Computed values

monoclinic PdNi2AsTe (#11) by SG4 => DOS near EF (about ±0.2 eV) 0.625 states/eV per atom
NbSnPtS6 (P3m1), at 2 GPa by rev-vdW-DF2 => DOS near EF (about ±0.2 eV) 0.271 states/eV per atom
SnGe3S4 (Pmmm) by PBEsol+SOC => DOS near EF (about ±0.2 eV) 0.040 states/eV per atom
tetragonal PtAg3 (#139) by HSE06 => DOS near EF (about ±0.2 eV) 0.230 states/eV per atom, mean magnitude of the group velocity on the Fermi surface 11.92 10⁵ m/s, polycrystalline shear modulus in the Voigt-Reuss-Hill approximation 38.08 GPa, polycrystalline Young's modulus (Hill) 103.5 GPa, elastic constant C11 153.1 GPa, elastic constant C12 99.11 GPa
orthorhombic TaV2 (#65), +1.6% uniaxial strain along [100] by SOGGA => DOS near EF (about ±0.2 eV) 1.622 states/eV per atom
tetragonal Lu5Se4P (#139) by SOGGA11 => DOS near EF (about ±0.2 eV) 0.399 states/eV per atom
tetragonal SrCaFe2O4 (#139) by AM05 => DOS near EF (about ±0.2 eV) 0.446 states/eV per atom, spin polarization near the Fermi level -72.19 %, largest atomic spin magnetic moment 2.871 μ_B
hexagonal SrIn (#194) by HSE12s (remark: doubtful) => DOS near EF (about ±0.2 eV) 0.482 states/eV per atom
PdNi3Au3In3 (P3m1), -2.4% biaxial strain in the (0001) plane by WC => DOS near EF (about ±0.2 eV) 0.509 states/eV per atom
rock-salt GaTe, -0.75% uniaxial strain along [001] by r2SCAN => DOS near EF (about ±0.2 eV) 0.393 states/eV per atom, mean magnitude of the group velocity on the Fermi surface 11.42 10⁵ m/s, E(ε) − E(0) 0.153 meV/atom, uniaxial stress (tension positive) -0.457 GPa
tetragonal ScNb2Al4 (#139) by r2SCAN => DOS near EF (about ±0.2 eV) 0.404 states/eV per atom
cubic YAuPd4 (#216) by MS0 (remark: doubtful) => DOS near EF (about ±0.2 eV) 0.519 states/eV per atom
MoPd3 (P63/mmc) by vdW-DF-cx => DOS near EF (about ±0.2 eV) 0.901 states/eV per atom
Y2Ni4AlGe3 (P-4m2), -1.5% uniaxial strain along [100] by r²SCAN+rVV10 => DOS near EF (about ±0.2 eV) 0.591 states/eV per atom
monoclinic Ca3Ga4Si2 (#12), +1% uniaxial strain along [100] by GAM => DOS near EF (about ±0.2 eV) 0.321 states/eV per atom
AgCu4CoSn2 (Pmm2), -1% biaxial strain in the (010) plane by r2SCAN => DOS near EF (about ±0.2 eV) 0.280 states/eV per atom, spin polarization near the Fermi level -10.61 %, largest atomic spin magnetic moment 1.779 μ_B, E(ε) − E(0) -18.77 meV/atom, average in-plane stress (σxx + σyy)/2 (tensile > 0) -0.395 GPa
Fe2Pd2Ni3 (C2/m), +1.6% biaxial strain in the (001) plane, other dimensions held by r2SCAN => DOS near EF (about ±0.2 eV) 0.814 states/eV per atom, spin polarization near the Fermi level -67.70 %, largest atomic spin magnetic moment 3.169 μ_B
tetragonal TiNi5Cu2 (#139) by LDA (remark: doubtful: the average over energy may be far from the value at the Fermi level itself, and can even change the other way) => DOS near EF (about ±0.2 eV) 0.669 states/eV per atom
monoclinic In4AlN3As2 (#8), -1% uniaxial strain along [010] by LDA => DOS near EF (about ±0.2 eV) 0.095 states/eV per atom
rhombohedral YbFe2O4 (#166) by SOGGA11 (remark: 4f moments left out) => DOS near EF (about ±0.2 eV) 0.848 states/eV per atom, spin polarization near the Fermi level -44.86 %, largest atomic spin magnetic moment 3.265 μ_B
orthorhombic Cu3In2Bi (#38), at 2.5 GPa by r2SCAN => DOS near EF (about ±0.2 eV) 0.322 states/eV per atom
rhombohedral V2WCr2 (#166) by r²SCAN+rVV10 => DOS near EF (about ±0.2 eV) 0.552 states/eV per atom
SiPd2 (I4/mmm), +3.38% shear strain between [100] and [001] by WC => DOS near EF (about ±0.2 eV) 0.354 states/eV per atom, E(ε) − E(0) 3.602 meV/atom, tangential stress 2.414 GPa
trigonal HfZr2Ge2 (#156) by MS1 => DOS near EF (about ±0.2 eV) 0.602 states/eV per atom
monoclinic CoNiSi2 (#4), +3.6% biaxial strain in the (010) plane by r2SCAN (remark: doubtful: the average over energy may be far from the value at the Fermi level itself, and can even change the other way) => DOS near EF (about ±0.2 eV) 0.394 states/eV per atom
Al4Ni3Ag (P-4m2), +1.6% uniaxial strain along [001] by SCAN+rVV10 => DOS near EF (about ±0.2 eV) 0.320 states/eV per atom
rhombohedral Sn2Te3 (#166) by HSE06 => DOS near EF (about ±0.2 eV) 0.272 states/eV per atom
orthorhombic RhAgPtNiAl4 (#47) by PBEsol => DOS near EF (about ±0.2 eV) 0.381 states/eV per atom, polycrystalline shear modulus in the Voigt-Reuss-Hill approximation 47.20 GPa, polycrystalline Young's modulus (Hill) 129.5 GPa, VRH Poisson's ratio 0.372, longitudinal wave speed cL in a polycrystal 5.174 km s⁻¹, polycrystalline transverse sound velocity 2.336 km s⁻¹
orthorhombic Sr2IrPtGa4 (#38), +1.5% biaxial strain in the (001) plane by LDA => DOS near EF (about ±0.2 eV) 0.435 states/eV per atom
tetragonal PdAuSn4 (#123) by r2SCAN => DOS near EF (about ±0.2 eV) 0.373 states/eV per atom
Y3Tl (Pm-3m), -0.75% biaxial strain in the (111) plane by HSE06 => DOS near EF (about ±0.2 eV) 1.315 states/eV per atom, mean magnitude of the group velocity on the Fermi surface 2.613 10⁵ m/s, E(ε) − E(0) 1.038 meV/atom, average in-plane stress (σxx + σyy)/2 (tensile > 0) -0.669 GPa
monoclinic MgCuAgZn6 (#8), +1.5% biaxial strain in the (010) plane, other dimensions held by PBEsol => DOS near EF (about ±0.2 eV) 0.278 states/eV per atom, E(ε) − E(0) 4.092 meV/atom, average in-plane stress (σxx + σyy)/2 (tensile > 0) 2.842 GPa